Computed values

In the lab, Cr (Im-3m) shows a mean surface energy of 2.3 J/m² (solid at melting point). At the r2SCAN level, a (211)-oriented A15 chromium surface (treated as non-magnetic) shows a γ_surf of 3.77 J/m^2.
According to r2SCAN+rVV10, a (110)-oriented B2MgO8Sn2 surface in P-1, triclinic has a γ_surf of 0.61 J/m^2.
At the r2SCAN level, a (20-1)-oriented Ag4In4O32Se7Te surface in Cm, monoclinic shows a γ_surf of 0.34 J/m^2.
At the r2SCAN level, the (211) surface of GdHfRh2 in Fm-3m (remark: perhaps lowered by a distortion) shows a γ_surf of 1.27 J/m^2.
According to r2SCAN, a (110)-oriented Re2TaTi surface in Fm-3m, cubic has a γ_surf of 3.28 J/m^2.
At the r2SCAN level, the (111) surface of Nb36OsSi23 in Pmm2 shows a γ_surf of 2.39 J/m^2.
At the r2SCAN level, a (102)-oriented Ca8GeO24Ti7 surface in I4/m, tetragonal shows a γ_surf of 1.64 J/m^2.
According to r2SCAN, a (01-12)-oriented C3Ga2Ta5 surface in R-3m, rhombohedral has a γ_surf of 2.09 J/m^2.
According to r2SCAN, a (001)-oriented Co2CuGe2 surface in Pmma, orthorhombic has a γ_surf of 1.59 J/m^2.
According to r2SCAN+rVV10, the (331) surface of MgPtIn in F-43m has a γ_surf of 1.18 J/m^2.
According to r2SCAN, a (01-15)-oriented NSc3Zn surface in R-3c, rhombohedral has a γ_surf of 1.88 J/m^2.
According to r2SCAN, the (120) surface of HgCd4Te5 in I-4 has a γ_surf of 0.25 J/m^2.
At the r2SCAN level, a (13-1)-oriented Lu16O16Se7Te surface in C2/m, monoclinic shows a γ_surf of 0.83 J/m^2.
At the r2SCAN level, a (10-1)-oriented Na6Nb3O24ScSi6 surface in P1, triclinic (remark: may be polar) shows a γ_surf of 1.40 J/m^2.
At the r2SCAN level, a (11-22)-oriented Sn3ZnZr5 surface in P6_3/mcm, hexagonal shows a γ_surf of 1.61 J/m^2.
At the r2SCAN level, a (105)-oriented praseodymium oxytelluride surface in I4/mmm, tetragonal shows a γ_surf of 0.82 J/m^2.
According to r2SCAN, the (10-10) surface of hcp Tm in P63/mmc has a γ_surf of 1.13 J/m^2.
According to r2SCAN, the (10-12) surface of Zr2Fe3Ge in P63/mmc has a γ_surf of 2.22 J/m^2.
According to r2SCAN, a (11-1)-oriented CaGa3LaOS6 surface in P2_1, monoclinic has a γ_surf of 0.72 J/m^2.
At the r2SCAN+D4 level, a (001)-oriented I-copper(I) tetrathiomolybdate surface in I-42m, tetragonal shows a γ_surf of 0.16 J/m^2.
According to PBEsol, a (010)-oriented Ir3Mg2Zr surface in Cmmm, orthorhombic has a γ_surf of 2.08 J/m^2.
At the r2SCAN level, a (105)-oriented Fe4Ni3 surface in I4/mmm, tetragonal shows a γ_surf of 2.47 J/m^2.
According to r2SCAN+rVV10, the (100) surface of Nb6FeRh in Pm-3 has a γ_surf of 2.89 J/m^2.
According to r2SCAN, the (02-21) surface of Ce2NiRh3 in R-3m has a γ_surf of 1.42 J/m^2.
At the r2SCAN level, a (31-1)-oriented CdGe11Ta18 surface in C2, monoclinic shows a γ_surf of 1.77 J/m^2.
According to r2SCAN, a (010)-oriented AlO4SmSr surface in Cmcm, orthorhombic has a γ_surf of 0.98 J/m^2.
According to r2SCAN+rVV10, a (111)-oriented Lu2MgTe4 surface in P2/m, monoclinic has a γ_surf of 0.48 J/m^2.
At the r2SCAN level, a (10-12)-oriented LuN3Zn3 surface in P6_3/mmc, hexagonal shows a γ_surf of 1.48 J/m^2.
At the r2SCAN level, a (110)-oriented strontium nitrate surface in Pa-3, cubic shows a γ_surf of 0.31 J/m^2.
At the r2SCAN level, a (310)-oriented NbNi4 surface in I4/m, tetragonal (treated as non-magnetic) shows a γ_surf of 2.59 J/m^2.
According to r2SCAN, a (100)-oriented Cu3HfTe4 surface in P-43m, cubic (alternate slab termination) has a γ_surf of 0.39 J/m^2.
At the r2SCAN level, a (123)-oriented Ca6Pd5 surface in Immm, orthorhombic shows a γ_surf of 0.75 J/m^2.